DFT results

* SiO2(101) (α-cristobalite, 4.9 single silanols/nm²), band of the O-H stretch of weakly hydrogen-bonded OH bonded to Hf and Si (one mode per cell) at the reacting site after the step O-HfI3* + H2S → O-HfI2(SH)* + HI (earlier: HfI4 binds at O-H and loses I as HI), 1.6 nm² supercell: rev-vdW-DF2 (remark: not checked against measurements; the product may have lower forms) per-cell infrared absorption intensity for light polarized normal to the surface 0.3 km/mol